{"compound": "the gas-phase dissociation MnCl(CO)4 → Mn(CO)4 + Cl", "method": "PBE0-D3(BJ)//ωB97X-D3(BJ)", "remark": "not checked against measurements; a ground state's spin is unsure", "bond dissociation energy at 0 K [eV]": 3.70}
{"compound": "gas-phase dissociation Cu(OH)(Me-amd) → Cu(OH) + Me-amd", "system": "Me-amd: N,N'-dimethylacetamidinato", "method": "PBE0-D3(BJ)//ωB97X-D3(BJ)", "remark": "not checked against measurements", "bond dissociation energy at 0 K [eV]": 2.77}
{"compound": "gas-phase dissociation GaMe2(OAc) → GaMe(OAc) + CH3", "method": "r2SCAN-D4//ωB97X-D3(BJ)", "remark": "not checked against measurements", "bond dissociation energy at 0 K [eV]": 3.07}
{"compound": "the gas-phase dissociation ZrCl3(OSiH3) → ZrCl2(OSiH3) + Cl", "method": "r2SCAN-D4//ωB97X-D3(BJ)", "remark": "not checked against measurements", "bond dissociation energy at 0 K [eV]": 5.02}
{"compound": "gas-phase dissociation LaCl2(OMe) → LaCl2 + OCH3", "method": "PBE0-D3(BJ)//ωB97X-D3(BJ)", "remark": "not checked against measurements", "bond dissociation energy at 0 K [eV]": 4.77}
{"compound": "Cl atom loss from gaseous CCl₃Br to form CCl₂Br", "method": "r2SCAN-D4//ωB97X-D3(BJ)", "remark": "not checked against measurements", "bond dissociation energy at 0 K [eV]": 2.71}
{"compound": "reaction CF₃CH₂OH(g) → CF₃(g) + CH₂OH(g)", "system": "parent molecule: 2,2,2-trifluoroethanol", "method": "ωB97M-V//ωB97X-D3(BJ)", "remark": "not checked against measurements", "bond dissociation energy at 0 K [eV]": 4.12}
{"compound": "gas-phase dissociation BCl3(NHMe2) → BCl2(NHMe2) + Cl", "method": "PBE0-D3(BJ)//ωB97X-D3(BJ)", "remark": "not checked against measurements", "bond dissociation energy at 0 K [eV]": 4.86}
{"compound": "gas-phase dissociation Zr(NEtMe)4 → Zr(NEtMe)3 + NEtMe", "method": "r2SCAN-D4//ωB97X-D3(BJ)", "remark": "not checked against measurements", "bond dissociation energy at 0 K [eV]": 3.54}
{"compound": "O atom loss from gaseous Zr(O)H to form ZrH", "method": "ωB97M-V//ωB97X-D3(BJ)", "remark": "not checked against measurements; a ground state's spin is unsure", "bond dissociation energy at 0 K [eV]": 7.87}
{"compound": "the gas-phase dissociation SnMe2(OMe)2 → SnMe(OMe)2 + CH3", "method": "B2GP-PLYP-D3(BJ)//ωB97X-D3(BJ)", "remark": "not checked against measurements", "bond dissociation energy at 0 K [eV]": 2.83}
{"compound": "Cl atom loss from gaseous CFClBrI to form CFBrI", "method": "ωB97M-V//ωB97X-D3(BJ)", "remark": "not checked against measurements", "bond dissociation energy at 0 K [eV]": 3.20}
{"compound": "Cl atom loss from gaseous ZrCl₃I to form ZrCl₂I", "method": "B2GP-PLYP-D3(BJ)//ωB97X-D3(BJ)", "remark": "not checked against measurements", "bond dissociation energy at 0 K [eV]": 4.94}
{"compound": "Cl atom loss from gaseous ZrCl₂(OH) to form ZrCl(OH)", "method": "CCSD(T)//ωB97X-D3(BJ)", "remark": "not checked against measurements; a ground state's spin is unsure", "bond dissociation energy at 0 K [eV]": 5.38}
{"compound": "F atom loss from gaseous NbOF₂ to form NbOF", "method": "r2SCAN-D4//ωB97X-D3(BJ)", "remark": "not checked against measurements", "bond dissociation energy at 0 K [eV]": 6.40}
{"compound": "F atom loss from gaseous C₆F₁₂O to form CF₃CF₂C(O)C(CF₃)₂", "system": "parent molecule: perfluoro(2-methyl-3-pentanone)", "method": "PBE0-D3(BJ)//ωB97X-D3(BJ)", "remark": "not checked against measurements", "bond dissociation energy at 0 K [eV]": 4.22}
{"compound": "H atom loss from gaseous AlH₃(OH₂) to form AlH₂(OH₂)", "method": "CCSD(T)//ωB97X-D3(BJ)", "remark": "not checked against measurements", "bond dissociation energy at 0 K [eV]": 3.73}
{"compound": "reaction GeF(OH)(g) → GeF(g) + OH(g)", "method": "r2SCAN-D4//ωB97X-D3(BJ)", "remark": "not checked against measurements", "bond dissociation energy at 0 K [eV]": 4.56}
{"compound": "reaction BiBr(g) → Bi(g) + Br(g)", "method": "B2GP-PLYP-D3(BJ)//ωB97X-D3(BJ)", "remark": "not checked against measurements", "bond dissociation energy at 0 K [eV]": 2.65}
{"compound": "the gas-phase dissociation MoBr(CO)2 → Mo(CO)2 + Br", "method": "ωB97M-V//ωB97X-D3(BJ)", "remark": "not checked against measurements; a ground state's spin is unsure", "bond dissociation energy at 0 K [eV]": 3.80}
{"compound": "O atom loss from gaseous AlOF₂ to form AlF₂", "method": "CCSD(T)//ωB97X-D3(BJ)", "remark": "not checked against measurements", "bond dissociation energy at 0 K [eV]": 4.55}
{"compound": "F atom loss from gaseous HfF₃Cl to form HfF₂Cl", "method": "PBE0-D3(BJ)//ωB97X-D3(BJ)", "remark": "not checked against measurements", "bond dissociation energy at 0 K [eV]": 6.75}
{"compound": "reaction GeCl(NH₂)(g) → GeCl(g) + NH₂(g)", "method": "r2SCAN-D4//ωB97X-D3(BJ)", "remark": "not checked against measurements", "bond dissociation energy at 0 K [eV]": 3.65}
{"compound": "gas-phase dissociation SnH3(SiMe3) → SnH3 + SiMe3", "method": "ωB97M-V//ωB97X-D3(BJ)", "remark": "not checked against measurements", "bond dissociation energy at 0 K [eV]": 2.99}
{"compound": "Cl atom loss from gaseous SnOCl₂ to form SnOCl", "method": "B2GP-PLYP-D3(BJ)//ωB97X-D3(BJ)", "remark": "not checked against measurements", "bond dissociation energy at 0 K [eV]": 2.88}
{"compound": "gas-phase dissociation AlMe(OAc) → AlMe + OAc", "method": "ωB97M-V//ωB97X-D3(BJ)", "remark": "not checked against measurements", "bond dissociation energy at 0 K [eV]": 4.10}
{"compound": "the gas-phase dissociation NbO(OH)2 → Nb(OH)2 + O", "method": "CCSD(T)//ωB97X-D3(BJ)", "remark": "not checked against measurements; some of this molecule's thresholds have a large triples correction", "bond dissociation energy at 0 K [eV]": 7.37}
{"compound": "O atom loss from gaseous SnOBr to form SnBr", "method": "r2SCAN-D4//ωB97X-D3(BJ)", "remark": "not checked against measurements", "bond dissociation energy at 0 K [eV]": 3.56}
{"compound": "gas-phase dissociation WO(NMe2)2 → WO(NMe2) + NMe2", "method": "r2SCAN-D4//ωB97X-D3(BJ)", "remark": "not checked against measurements", "bond dissociation energy at 0 K [eV]": 3.98}
{"compound": "reaction FeH(g) → Fe(g) + H(g)", "method": "r2SCAN-D4//ωB97X-D3(BJ)", "remark": "not checked against measurements", "bond dissociation energy at 0 K [eV]": 2.31}
{"compound": "gas-phase dissociation ZnHEt → ZnEt + H", "method": "r2SCAN-D4//ωB97X-D3(BJ)", "remark": "not checked against measurements", "bond dissociation energy at 0 K [eV]": 3.22}
{"compound": "reaction Si(CF₃)F(g) → SiF(g) + CF₃(g)", "method": "CCSD(T)//ωB97X-D3(BJ)", "remark": "not checked against measurements", "bond dissociation energy at 0 K [eV]": 3.03}